Computed values

DFT-r2SCAN run on amorphous In-Zn oxide (In:Zn = 1:1), Zn atom (bonded to 4 O at 1.93 to 2.15 Å), defect-free, quenched sample 4 (remark: such values missed their lab check; a learned potential made the glass) finished: ⁶⁷Zn quadrupolar coupling constant C_Q = 14.7 MHz, asymmetry η_Q of the quadrupole coupling tensor = 0.62
harmonic transition-state theory on r2SCAN+rVV10//rev-vdW-DF2 run on IrCl2* → IrCl* + Cl* on Ir(111) (remark: the same calculation in rev-vdW-DF2 missed its lab check on barriers; a bond is so stretched that an adsorbate may be little more than its pieces) finished: log10(k_1/s⁻¹), forward step, T = 200 °C = 9.7, log10(k_1/s⁻¹), forward step, T = 300 °C = 10.2, log10(k_1/s⁻¹), forward step, T = 400 °C = 10.6
transition-state theory on HSE06-D3(BJ)//r2SCAN+rVV10 run on α-cristobalite SiO2(101), θ(F) = 4.9 nm⁻², ligand transfer F* + Si(CH3)4 → CH3* + SiF(CH3)3, which hands CH3 to a top Si atom (originally bonded to 3 O and 1 F), 1.63 nm² cell (remark: r2SCAN+rVV10 missed its lab check on barriers) finished: log10 of the rate coefficient in s⁻¹ for crossing the activation barrier from the adsorbed state, 150 °C = -18.6, log10 of the rate coefficient in s⁻¹ for crossing the activation barrier from the adsorbed state, 250 °C = -12.8, log10 of the rate coefficient in s⁻¹ for crossing the activation barrier from the adsorbed state, 350 °C = -8.8
r2SCAN on HSE06 geometries run on c-silicon, boron interstitial (B_i), charge 0, spin 1/2, about Cs symmetry, nucleus: Si with 1 B at 2.02 Å and 3 Si at 2.35 to 2.38 Å, 2.02 Å from the atom with the most spin (remark: this charge is never the stable one) finished: Voronoi atomic spin population ρ = 0.008 electrons
r2SCAN+rVV10 on rev-vdW-DF2 geometries run on α-Al2O3 (surface orientation (0001), no adsorbates), ordered monolayer of the thiol C2H6S (R-SH → RS* + H*, R = ethyl, H* on a surface anion), 3.41 molecules per nm², 2 per cell (remark: not checked against measurements) finished: per-molecule reaction energy ΔE_r (from the uncoated surface and gaseous reactant, ΔE_r < 0 favorable) = -1.66 eV
scalar-relativistic CCSD(T) run on an isolated pair of neutral He and Cs atoms, lowest electronic state found, relative to the separate atoms (remark: not checked against measurements) finished: interatomic potential at 1 Å = 33.43 eV, interatomic potential at 1.1 Å = 24.02 eV, interatomic potential at 1.2 Å = 17.59 eV, interatomic potential at 1.3 Å = 12.99 eV, interatomic potential at 1.4 Å = 9.594 eV, interatomic potential at 1.5 Å = 7.058 eV
DD-PBE0 on r2SCAN geometries run on single interstitial Au atom in a-As2Se3, charge +1, mean over cells (remark: the same calculation in r2SCAN missed its lab check; a learned potential made the glass; the guest binds to a flaw of the glass in some cells) finished: migration barrier over 10 Å from the lowest-energy site = 0.85 eV
transition-state theory on ωB97M-V//r2SCAN+rVV10 run on amorphous Si3N4 with 4.3 NH2 and 4.3 NH per nm², carrying the product of N-H* + Ru(C6H6)(chd) → N-Ru(C6H6)(chd·H)*, reaction Ru(C6H6)(chd·H)* + H2 → RuH(C6H6)* + chd·H2, 1.16 nm² cell, gas at 10 Pa (remark: not checked against measurements; a lower path may exist; a spin crossing wasn't calculated; its edge-sharing tetrahedra may be unusually reactive; one patch of a glass that a learned potential made; the precursor's own reaction is doubtful; the slab has a lower form; with estimated vibrations) finished: log k (base 10, k in s⁻¹) for the surface reaction from the adsorbed state at 250 °C = 6.5
r2SCAN+rVV10 run on freestanding (110)-oriented cubic Fm-3m HfO2 thin film with a thickness of 5 cation layers, bare, held to its symmetry (remark: not checked against measurements; keeps its phase only while its symmetry is held; the k-mesh can miss a band edge) finished: average ionization potential of the two surfaces = 4.91 eV, EA (average of both surfaces) = 1.58 eV, calculated band-gap energy (counting any surface states) = 3.33 eV
PBE0-D3(BJ)/SMD//B3LYP-D4 run on Al–Sb bond cleavage in Al(OH)2(H2O)-SbH2 (a cluster model of AlSb) by HBr in aqueous solution, 3 further explicit waters, etchant at 1 mol/L, its parts already together, a path on which the metal first binds the new group (remark: this method missed its lab check; includes the metal's uptake of water; the metal may hold too few waters) finished: G(product complex) − G(separated reactants) at 25 °C = -67.8 kJ/mol
transition-state theory on optB88-vdW//r2SCAN+rVV10 run on bare (110) face of tungsten, reaction HfCp(NMe2)3 → C11H22HfN3* + H* (by C-H scission; HfCp(NMe2)3 = (cyclopentadienyl)tris(dimethylamido)hafnium) at a full inhibitor layer of thiophene (bound by thiophene → C4H4S*; 2.7 per nm²), 1.48 nm² cell, gas at 10 Pa (remark: not checked against measurements; a product has no bond to the surface, and might desorb; assumes that the H is carried off; with estimated vibrations) finished: log10(r_net / s⁻¹) per site at 150 °C, competing reactions neglected = -6.3, log10(r_net / s⁻¹) per site at 250 °C, competing reactions neglected = -6.5, log10(r_net / s⁻¹) per site at 350 °C, competing reactions neglected = -6.6
B2GP-PLYP-D3(BJ)//ωB97X-D3(BJ) run on removal of one bromine atom from an isolated MoO2Br2 molecule to leave MoO2Br (remark: not checked against measurements) finished: bond dissociation energy at 0 K = 3.82 eV
r2SCAN ΔSCF run on amorphous form of InGaZnO4, O atom (of those within 4 Å) whose 1s level changes most at interstitial H (charge -1) (remark: not checked against measurements; a learned potential made the glass; without the cell's charged background, about 0.2 eV higher per unit of positive charge; some sites aren't minima in HSE06; some sites include a lasting rearrangement of the glass; most sites probably have a lower form) finished: O 1s XPS binding-energy shift from the element's average in the defect-free film (mean over the 5 sites with a bonding environment of 2 In, 1 Ga and 1 Zn) = -0.36 eV, O 1s XPS binding-energy shift from the element's average in the defect-free film (mean over the 3 sites 3-fold coordinated by In) = -0.89 eV, site-averaged oxygen 1s core-electron binding energy shift (ΔCEBE) for the 3 sites bonded to 1 indium and 2 gallium atoms, relative to the oxygen mean in the defect-free film = 0.43 eV, O 1s XPS binding-energy shift from the element's average in the defect-free film (mean over the 4 sites with a bonding environment of 1 In, 1 Ga and 1 Zn) = -0.40 eV, O 1s XPS binding-energy shift from the element's average in the defect-free film (mean over the 16 sites with a bonding environment of 1 In, 1 Ga and 2 Zn) = -0.04 eV
RPBE//rev-vdW-DF2 run on ZnI/Mo(110) adsorption system (remark: the same calculation in rev-vdW-DF2 missed its lab check; a bond is so stretched that an adsorbate may be little more than its pieces) finished: E_form (ref. Zn(s), HI(g), H2(g)) = -2.22 eV
r2SCAN+rVV10//rev-vdW-DF2 run on CH2CHC adsorbed on Si/Ti-terminated C54-TiSi2(131) (axes a < b < c) (remark: the same calculation in rev-vdW-DF2 missed its lab check) finished: formation energy relative to CH4(g) and H2(g) = 2.92 eV
HSE06 + Boltzmann transport with a constant mean free path run on YRu2Ge2 (No. 139), r2SCAN structure (remark: not checked against measurements) finished: orbital MR (B ⊥ I, Bλ = 100 T nm, three-axis average) = 0.35 %, orbital MR (B ⊥ I, Bλ = 1000 T nm, three-axis average) = 14 %, longitudinal orbital magnetoresistance Δρ/ρ at Bℓ = 100 T nm, averaged over three axes = 0.12 %, longitudinal orbital magnetoresistance Δρ/ρ at Bℓ = 1000 T nm, averaged over three axes = 4.8 %
RPBE//rev-vdW-DF2 run on reaction Ni(iPr-amd)2(g) + 2 SiH3CH3(g) → NiSi2(s) + 2 CH3CH(CH3)NCCH2(g) + 2 CH3CN(g) + 2 C2H2(g) + 9 H2(g), iPr-amd: N,N'-diisopropylacetamidinate (remark: this method missed its lab check, putting depositions too far uphill) finished: E_elec(products) − E_elec(reactants) = 9.47 eV, free energy change of the reaction at 200 °C, 1 bar of each gas = -0.42 eV, free energy change of the reaction at 300 °C, 1 bar of each gas = -2.10 eV, free energy change of the reaction at 400 °C, 1 bar of each gas = -3.80 eV
HSE06+D3(BJ) run on Hf3≡O• dangling bond near the a-HfO2/1L MoS2 interface, 1.5 Å into the amorphous HfO2 from interface 2, Fermi level at the VBM of monolayer MoS2, against H2 molecules (remark: one site in one model; not checked against measurements) finished: formation energy of the defect in charge state 0 relative to the same site passivated by hydrogen = 2.73 eV, formation energy of the defect in charge state -1 relative to the same site passivated by hydrogen = 3.10 eV
rev-vdW-DF2 run on ZrBr3 (P63/mcm) (remark: not checked against measurements; has imaginary modes; open d shells are described poorly without a U) finished: Δ_fG at T = 200 °C, harmonic, referenced to Zr(s) + Br2(g) at p(Br2) = 1 bar = -1.340 eV atom⁻¹, Δ_fG at T = 300 °C, harmonic, referenced to Zr(s) + Br2(g) at p(Br2) = 1 bar = -1.283 eV atom⁻¹, Δ_fG at T = 400 °C, harmonic, referenced to Zr(s) + Br2(g) at p(Br2) = 1 bar = -1.226 eV atom⁻¹
harmonic transition-state theory on RPBE//rev-vdW-DF2 run on the reaction RuOF3* → RuF3* + O* on Ru(0001) finished: log10(k_1/s⁻¹), forward step, T = 200 °C = 8.1, log10(k_1/s⁻¹), forward step, T = 300 °C = 8.9, log10(k_1/s⁻¹), forward step, T = 400 °C = 9.5, log10 of the reverse rate coefficient in s⁻¹ per surface site at 300 °C, for unit coverages of the reacting species = 3.0
TASK run on threefold-coordinated Ge with two Si and one Ge neighbours and an unpaired dangling bond, near SiO2 on relaxed Si0.25Ge0.75(001), 1.4 Å into the Si0.25Ge0.75 from interface 1 (remark: one site in one model; shallow levels aren't counted) finished: charge state with minimum formation energy at the Si0.25Ge0.75 VBM = 0.00 e, favored charge state under n-type-limit conditions, E_F = E_C of Si0.25Ge0.75 = -1 e
scalar-relativistic PBE0 run on neutral Ne atom interacting with a neutral Os atom in vacuum, lowest electronic state found, relative to the separate atoms (remark: not checked against measurements; lacks spin-orbit coupling, which matters here) finished: interatomic potential at 2.6 Å = 0.225 eV, interatomic potential at 2.8 Å = 0.126 eV, interatomic potential at 3 Å = 0.067 eV
PBEsol ΔSCF on r2SCAN+rVV10 geometries run on Si0.5Ge0.5(100)-(2×1) slab whose dimer atoms each carry one H, surface Si atom (bonded to H, Si and Ge, and to N of the adsorbate; level with the adsorbate-free surface's top heavy atom) beside reacted Sn(NMe2)4 (split into C6H18N3Sn (on Ge) and C2H6N (on Si)), coverage 0.82 per nm² (remark: its lab check passed, but had no case like this; one random arrangement of the alloy; other products may be lower) finished: Si 2p3/2 binding energy (referenced to the vacuum level of the adsorbate-free surface, calibrated to one measured line) = 104.48 eV, Si 2p3/2 binding energy shift relative to the substrate peak = 0.40 eV
DFT-r2SCAN run on amorphous oxide of In and Ga in the atomic ratio 1:1, In atom (bonded to 6 O at 2.10 to 2.55 Å), defect-free, quenched sample 1 (remark: such values missed their lab check, which had only other elements; a learned potential made the glass) finished: ¹¹⁵In C_Q = 241 MHz, asymmetry η_Q of the quadrupole coupling tensor = 0.49